Computed values

orthorhombic HAlO2 (space group Cmc2_1)
functional: PBE+D3(BJ)
calculated electronic band gap: 5.5 eV

trigonal HfSSe (space group P-3m1)
functional: LDA
calculated electronic band gap: 0.4 eV

monoclinic ordered In0.5Al0.125Ga0.375N (space group Pm)
functional: HSE06@PBE
calculated electronic band gap: 1.4 eV

Sc2SeS2, sheet
functional: LAK
calculated electronic band gap: 1.9 eV

Si3GeSn2 (space group Imm2), (100) surface, 4.1 Å film, hydrogen-capped
functional: r2SCAN
calculated electronic band gap: 1.5 eV

4H diamond (C)
functional: HSEsol
calculated electronic band gap: 5.6 eV
experiment: C (phase not stated): band gap 5.47 eV (300 K)

monoclinic ordered Ge0.25Si0.75C (010) surface (space group Cm), 7.1 Å thin film
functional: PBE
calculated electronic band gap: 0.3 eV

θ-Al2O3 (100) surface (space group C2/m), 11.6 Å thin film
functional: HSE06+D3(BJ)
calculated electronic band gap: 6.0 eV
experiment: bulk Al2O3 (θ, C2/m): band gap 7.4 eV

rhombohedral Nb3Cr3Ga2 (space group R32)
functional: SCAN
calculated electronic band gap: 0.0 eV

hexagonal NbS2 (space group P6_3/mmc)
functional: PBE
calculated electronic band gap: 0.0 eV
experiment: band gap 0 eV (2H, a metal, no gap)

rhombohedral Li2TaSbO6 (11-20) surface (space group R-3), 5.2 Å thin film
functional: PW91
calculated electronic band gap: 2.5 eV

LiCuO2 (space group C2/m)
functional: HSEsol
calculated electronic band gap: 2.2 eV